Formula & Case & Functional & Remark & IR intensity per cell with the field normal to the surface [km/mol] \\
\hline
alpha-cristobalite SiO$_{2}$(101) with mixed OSiMe3/OH termination (2.4 and 2.4 groups/nm², respectively) & band of the antisymmetric deformation of CH3 bonded to Si (6 modes per cell) at the reacting site after the step O-H* + HfCl4 → O-HfCl3* + HCl, computational cell 1.6 nm² in area & DFT-PBEsol & not checked against measurements; one of several forms of this termination; the product may have lower forms & 5.4 \\